1. F2 on clean Mo(110), coverage 0.89 per nm², reacted: split into 2 × F (on Mo), 1 F-F bond opened: rev-vdW-DF2 min. d(F–Mo), adsorbate F to surface Mo 2.13 Å